Computed values

r2SCAN+rVV10 with HSE06 band edges run on ZnPtF₆(011̄2) [R3̄]/Sr₃P₂O₈(0001) [R3̄m] interface finished: valence band offset of ZnPtF₆ with respect to Sr₃P₂O₈ = -2.81 eV, conduction band offset of ZnPtF₆ with respect to Sr₃P₂O₈ = -6.07 eV
r2SCAN+rVV10 with HSE06 band edges run on Fm-3m SrS(100) on F-43m ZnS(100) finished: valence band offset of SrS with respect to ZnS = -0.140 eV, conduction band offset of SrS with respect to ZnS = -0.127 eV
r2SCAN+rVV10 with HSE06 band edges run on CrBr₃(0001) [R3̄]/Cs₂GeF₆(111) [Fm3̄m] interface finished: valence band offset of CrBr₃ with respect to Cs₂GeF₆ = 2.28 eV, conduction band offset of CrBr₃ with respect to Cs₂GeF₆ = -3.51 eV
r2SCAN+rVV10 with HSE06 band edges run on CaGa₄O₇(100) [C2/c]/NiO(100) [Fm3̄m] interface finished: valence band offset of CaGa₄O₇ with respect to NiO = -0.746 eV, conduction band offset of CaGa₄O₇ with respect to NiO = -0.889 eV
r2SCAN+rVV10 with HSE06 band edges run on R-3m B(11-20) on F-43m InP(110) finished: valence band offset of B with respect to InP = 0.945 eV, conduction band offset of B with respect to InP = 1.62 eV
r2SCAN+rVV10 with HSE06 band edges run on Fm-3m Xe(111) on Pna21 CdP2(100) finished: valence band offset of Xe with respect to CdP₂ = -3.14 eV, conduction band offset of Xe with respect to CdP₂ = 1.71 eV
r2SCAN+rVV10 with HSE06 band edges run on Cmcm Sr2Ta2O7(010) on Im-3 IrP3(110) finished: valence band offset of Sr₂Ta₂O₇ with respect to IrP₃ = -3.84 eV, conduction band offset of Sr₂Ta₂O₇ with respect to IrP₃ = -0.183 eV
r2SCAN+rVV10 with HSE06 band edges run on Zr₃GeO₈(001) [I4̄2m]/HfGeO₄(001) [I4₁/a] interface finished: valence band offset of Zr₃GeO₈ with respect to HfGeO₄ = 0.315 eV, conduction band offset of Zr₃GeO₈ with respect to HfGeO₄ = -0.212 eV
r2SCAN+rVV10 with HSE06 band edges run on CdS(110) [F4̄3m]/ZnSnP₂(110) [I4̄2d] interface finished: valence band offset of CdS with respect to ZnSnP₂ = -1.00 eV, conduction band offset of CdS with respect to ZnSnP₂ = -0.610 eV
r2SCAN+rVV10 with HSE06 band edges run on Ia-3 Sc2O3(110) on P42/nmc HfO2(100) finished: valence band offset of Sc₂O₃ with respect to HfO₂ = -0.159 eV, conduction band offset of Sc₂O₃ with respect to HfO₂ = -0.778 eV
r2SCAN+rVV10 with HSE06 band edges run on YNbO₄(010) [C2/c]/SrO(100) [Fm3̄m] interface finished: valence band offset of YNbO₄ with respect to SrO = -1.11 eV, conduction band offset of YNbO₄ with respect to SrO = -0.696 eV
r2SCAN+rVV10 with HSE06 band edges run on NaMgAs(001) [P4/nmm]/Te(101̄0) [P3₁21] interface finished: valence band offset of NaMgAs with respect to Te = -0.298 eV, conduction band offset of NaMgAs with respect to Te = 1.05 eV